Calculated properties

vdW-DF-C09 run on Sn3Au3K(100) slab (space group Pmmn, no. 59), 4.7 Å film (remark: doubtful: the gap is so narrow that the bands may be crossed or inverted) finished: calculated band gap = 0.1 eV
sX-LDA run on Al2Sr3Ge4 (space group C2/m, no. 12) finished: calculated band gap = 0.0 eV
WC run on Ta6Mo2W3Co (space group Immm) finished: calculated band gap = 0.0 eV
HISS run on ordered Hf2In0.5Ga0.5N(11-20) slab (space group P-6m2, no. 187), 4.8 Å film finished: calculated band gap = 0.0 eV
r²SCAN run on LiOH (anhydrous lithium hydroxide) (space group Ama2, no. 40) finished: calculated band gap = 5.4 eV
PBEsol+SOC run on TaMoFe4 (space group P-3m1) (remark: doubtful) finished: calculated band gap = 0.0 eV
GGA-PBEsol run on TiGeO4 (space group I-4m2), (100) surface, 3.7 Å film finished: calculated band gap = 3.5 eV
r²SCAN run on Co2SrSb2(101) slab (space group I4/mmm, no. 139), 12.0 Å film finished: calculated band gap = 0.0 eV
HSE06 run on Mg4CuO5 (space group I4/mmm), (110) surface, 4.2 Å film finished: calculated band gap = 2.3 eV
HSE12+SOC run on Y3Au2Al (space group P4/mmm) finished: calculated band gap = 0.0 eV
HSE06+D3(BJ) run on O3-cobalt(IV) oxide, 2D sheet, 2 layers (remark: doubtful) finished: calculated band gap = 2.6 eV
GGA-PBEsol run on MnCo3 (space group P-6m2), (11-20) surface, 6.1 Å film finished: calculated band gap = 0.0 eV